CaLa2ZrO6 (space group R-3) was studied in HSE06, where its lattice constant a equals 5.980 Å, its lattice constant c equals 14.46 Å, its density equals 5.619 g/cm³ and its mean distance to the nearest neighbour equals 2.169 Å.
tetragonal Ti₄N₅ (space group I4/m, No. 87) was studied in r2SCAN, where its lattice constant a equals 6.670 Å, its lattice constant c equals 4.134 Å, its density equals 4.722 g/cm³ and its mean distance to the nearest neighbour equals 2.042 Å.
Within r2SCAN, monoclinic GaAl₆NAs₆ (space group Cm, No. 8) (-1.2% uniaxial strain along [100]) is found to have a lattice constant a of 16.52 Å, a lattice constant b of 3.906 Å, a lattice constant c of 9.501 Å, a density of 4.031 g/cm³, a mean distance to the nearest neighbour of 2.296 Å and a shortest distance from N to its first shell of neighbours of 1.919 Å.
Within r2SCAN, orthorhombic MoIr₂Co (space group Cmcm, No. 63) (+1.5% biaxial strain in the (001) plane) is found to have a lattice constant a of 5.492 Å, a lattice constant b of 9.449 Å, a lattice constant c of 4.237 Å, a density of 16.29 g/cm³, a mean distance to the nearest neighbour of 2.615 Å and a shortest distance from Co to its first shell of neighbours of 2.611 Å.
trigonal CdHg₂Te₃ (space group P3̄m1, No. 164) was studied in r2SCAN, where its lattice constant a equals 4.308 Å, its lattice constant c equals 10.55 Å, its density equals 8.776 g/cm³ and its mean distance to the nearest neighbour equals 3.031 Å.
monoclinic SnS₂O₈ (space group C2/m, No. 12) was studied in r2SCAN+rVV10, where its lattice constant a equals 9.673 Å, its lattice constant b equals 6.244 Å, its lattice constant c equals 4.711 Å, its density equals 3.697 g/cm³, its mean distance to the nearest neighbour equals 1.528 Å and its β of the conventional cell equals 101.1 °.
orthorhombic HfRhPb (space group Pnma, No. 62) (-0.75% uniaxial strain along [100]) was studied in r2SCAN, where its lattice constant a equals 6.894 Å, its lattice constant b equals 4.276 Å, its lattice constant c equals 8.197 Å, its density equals 13.43 g/cm³, its mean distance to the nearest neighbour equals 2.750 Å and its shortest distance from Hf to its first shell of neighbours equals 2.733 Å.
MgZnO2 (space group Cm) (+1.6% biaxial strain in the (001) plane) was studied in r2SCAN, where its lattice constant a equals 11.94 Å, its lattice constant b equals 3.316 Å, its lattice constant c equals 7.504 Å, its density equals 4.213 g/cm³, its mean distance to the nearest neighbour equals 1.976 Å and its shortest distance from Zn to its first shell of neighbours equals 1.976 Å.
Within HSE06, orthorhombic In₂Ga₃P₅ (space group Imm2, No. 44) (+1.6% biaxial strain in the (100) plane) is found to have a lattice constant a of 3.945 Å, a lattice constant b of 20.32 Å, a lattice constant c of 5.719 Å, a density of 4.301 g/cm³, a mean distance to the nearest neighbour of 2.423 Å and a shortest distance from Ga to its first shell of neighbours of 2.390 Å.
tetragonal TiNb₂Si₂ (space group P4/mbm, No. 127) (-1.5% biaxial strain in the (001) plane) was studied in r2SCAN, where its lattice constant a equals 6.566 Å, its lattice constant c equals 3.529 Å, its density equals 6.326 g/cm³, its mean distance to the nearest neighbour equals 2.489 Å, its shortest distance from Nb to its first shell of neighbours equals 2.562 Å and its longest distance from Nb to its first shell of neighbours equals 2.661 Å.
Within r2SCAN, tetragonal La₄Ga₂O (space group I4/mmm, No. 139) is found to have a lattice constant a of 4.865 Å, a lattice constant c of 16.45 Å, a density of 6.065 g/cm³ and a mean distance to the nearest neighbour of 2.763 Å.
rhombohedral LiIr₂AgO₆ (space group R3, No. 146) (+1% uniaxial strain along [11-20]) was studied in PBEsol, where its lattice constant a equals 5.289 Å, its lattice constant c equals 13.01 Å, its density equals 9.347 g/cm³, its mean distance to the nearest neighbour equals 1.983 Å, its shortest distance from O to its first shell of neighbours equals 1.963 Å and its longest distance from O to its first shell of neighbours equals 2.103 Å.